DFT results

bare tetragonal SrTiO3(001), SrO-ended, ordered monolayer of the thiol C8H18S (R-SH → RS* + H*, R = octyl, H* on a surface anion)
functional: optB88-vdW on rev-vdW-DF2 geometries
remark: this kind of calculation missed its lab check; at one density or more, protons moved, so the layer isn't quite the equation's product
surface coverage giving the lowest energy per molecule, out of 3.3 and 4.95: 3.30 molecules/nm²

bare AlN(10-10), ordered monolayer of the thiol C10H5F17S (R-SH → RS* + H*, R = 1H,1H,2H,2H-perfluorodecyl, H* on a surface anion)
functional: r2SCAN+rVV10 on rev-vdW-DF2 geometries
remark: this kind of calculation missed its lab check; at one density or more, a packing with broken molecules is lower, so the layer may not last
packing density with the lowest energy per molecule among 2.16, 2.59 and 3.24: 2.16 molecules/nm²

bare Ir(111), ordered monolayer of the carboxylic acid C5H10O2 (R-COOH → RCOO* + ½ H2, R = butyl)
functional: BEEF-vdW on rev-vdW-DF2 geometries
remark: this kind of calculation missed its lab check
packing density with the lowest energy per molecule among 3.93, 4.49 and 5.24: 3.93 molecules/nm²

bare (110)-oriented NiAl surface, ordered monolayer of the carboxylic acid C3H6O2 (R-COOH → RCOO* + ½ H2, R = ethyl)
functional: BEEF-vdW on rev-vdW-DF2 geometries
remark: this kind of calculation missed its lab check
surface coverage giving the lowest energy per molecule, out of 3.46 and 4.33: 4.33 molecules/nm²

bare (100)-oriented MgO surface, ordered monolayer of the carboxylic acid C9H18O2 (R-COOH → RCOO* + H*, R = octyl, H* on a surface anion)
functional: BEEF-vdW on rev-vdW-DF2 geometries
remark: this kind of calculation missed its lab check
packing density with the lowest energy per molecule among 3.25, 3.79 and 4.55: 4.55 molecules/nm²

4H-SiC(0001), with one OH on each top Si atom, ordered monolayer of the silanetriol C6H7F9O3Si (O-H* + R-Si(OH)3 → O-Si(OH)2R* + H2O, R = 1H,1H,2H,2H-perfluorohexyl)
functional: r2SCAN+rVV10 on rev-vdW-DF2 geometries
remark: this kind of calculation missed its lab check; on the hexagonally stacked one of this polytype's two terraces; the silanes aren't cross-linked
packing density with the lowest energy per molecule among 2.44, 3.05 and 3.49: 2.44 molecules/nm²

clean monoclinic WO3(001), ordered monolayer of the phosphonic acid C7H9O3P (R-PO(OH)2 → RPO3H* + H*, R = benzyl, H* on a surface anion)
functional: rev-vdW-DF2
remark: this kind of calculation missed its lab check; at one density or more, protons moved, so the layer isn't quite the equation's product
surface coverage giving the lowest energy per molecule, out of 1.84 and 3.69: 3.69 molecules/nm²

clean monoclinic ZrO2(001), ordered monolayer of the sulfonic acid C10H5F17O3S (R-SO3H → RSO3* + H*, R = 1H,1H,2H,2H-perfluorodecyl, H* on a surface anion)
functional: BEEF-vdW on rev-vdW-DF2 geometries
remark: this kind of calculation missed its lab check; at one density or more, includes a rearrangement of the surface
packing density with the lowest energy per molecule among 1.86, 2.48 and 3.73: 1.86 molecules/nm²